Calculations on Sr2TiRuO6 in Fm-3m, no. 225 with r2SCAN+SOC yield a density of states within about 0.2 eV of the Fermi level of 0.210 states/eV per atom, a largest spin moment on one atom of 1.432 μB and a largest orbital moment on one atom, in size of 0.030 μB.
Calculations on Cu2SnTe3 in Cc, no. 9 (P1 ordering) with WC (remark: doubtful: it includes the strain energy of another functional's geometry) yield an energy relative to the Imm2 order of 1.296 meV/atom.
With r2SCAN, we obtain for Pt8AgAu in P2/m a density of states within about 0.2 eV of the Fermi level of 1.299 states/eV per atom.
Calculations on ZrTaSTe3 in P3m1 (+1.5% biaxial strain in the (0001) plane) with r2SCAN+D3(BJ) yield a density of states within about 0.2 eV of the Fermi level of 0.617 states/eV per atom, an energy relative to the unstrained cell of 3.871 meV/atom and a mean in-plane stress, positive in tension of 1.599 GPa.